Simulation summary

r²SCAN+rVV10 predicts that the reaction 2 As (top layer) → As2(g) + a dimer vacancy (desorption of a group V dimer) at the two atoms of one dimer (bare As and bare As) on clean InAs(001) β2(2×4) (first-layer dimer, supercell area 2.96 nm²) (remark: for the first to leave a perfect terrace) has a zero-point correction to the reaction energy (to the separated products) of -0.04 eV.
RPBE predicts that a 6-atom Ag cluster on bare TaC(100) (lowest form found, unreacted with the surface) (remark: the same calculation in r2SCAN+rVV10 missed its lab check) has a binding energy per atom against isolated adatoms (positive if bound) of 0.43 eV, an energy to detach one atom as an isolated adatom of 0.57 eV, an energy per atom relative to the bulk metal of 0.42 eV, a binding energy per atom against free atoms (positive if bound) of 1.59 eV, an energy to split into adsorbed clusters of 4 and 2 atoms of 0.82 eV and an energy to split into adsorbed clusters of 3 and 3 atoms of 1.29 eV.